{"compound": "Hf₄Ta₄Mn₇Ru", "space_group": "P4̄3m", "method": "SevenNet-l3i5 (machine-learned potential)", "V/N [Å3/atom]": 15.4}